Simulation summary

Ru3Ni5 (No. 65) by LDA => density of states within about 0.2 eV of the Fermi level 1.627 states/eV per atom
MoIrCo5Al (No. 38) by PBEsol => density of states within about 0.2 eV of the Fermi level 1.187 states/eV per atom